Calculated properties

r2SCAN+rVV10 run on (111)-oriented β-PbF2 surface, top Pb atom (originally bonded to 7 F) carrying 2 CH3 (the surface has 2 F fewer), 1.35 nm² cell finished: Bader charge of the Pb atom = 0.88 e, total Bader charge of the ligands = -0.86 e, outward displacement of the Pb atom = 2.74 Å, length of the Pb atom's shortest bond to the surface = 2.34 Å, number of the Pb atom's remaining bonds to the surface = 1